Simulation summary

r2SCAN+rVV10 gives Rb2LiSbBr6 (Fm-3m) a CBM effective mass of 0.51 m_0. DFT (r2SCAN) gives Nb₃InSn (P2₁/m, monoclinic) a Re(ε) at 633 nm of 7.0 and an imaginary part of the dielectric constant at a wavelength of 633 nm of 22.